Simulation summary

## short-circuited MoSi<sub>2</sub>(001)/HfO<sub>2</sub>(001)/MoSi<sub>2</sub>(001) capacitor with a ferroelectric Pca2_1 film and Si-terminated electrodes, 8 cation planes thick, tetragonal MoSi2 strained to fit the film, abrupt single-domain model, polarization counted from cubic fluorite, polarized from bottom to top, with one O moved from the film's outermost layer into the electrode at the bottom interface, one per 52 Å², neutral cell
r²SCAN+rVV10 results
remark: not checked against measurements
d(vacancy–nearest Si) after relaxation: 2.26 angstrom
d(vacancy–nearest O) after relaxation: 2.53 angstrom
d(vacancy–nearest Mo) after relaxation: 2.27 angstrom
d(vacancy–nearest Hf) after relaxation: 2.31 angstrom
distance from the moved O to the nearest Si after relaxation: 1.81 angstrom
distance from the moved O to the nearest Mo after relaxation: 2.08 angstrom